Compound; System; Method; Remark; Smallest bond length d(S–H) [Å]; Maximum bond distance r_max(S–H) [Å]; Sulfur–hafnium bond distance to the adsorbate [Å]; H···A contact length of the donated hydrogen bond (A = S) [Å]
zinc-blende ZnS(110), with one H2S for each top Zn, a third of them split into SH and H; "surface S atom (bonded to 2 H, and to Hf of the adsorbate; donating an H bond to S; 1.6 Å above the adsorbate-free surface's top heavy atom) beside reacted HfCl4 (turned into Cl4H2HfS (with H2S from the slab, on S and Zn)), coverage 0.82 per nm²"; r2SCAN+rVV10; "the surface is metastable, as it has a lower form; other products may be lower"; 1.34; 1.38; 2.73; 2.21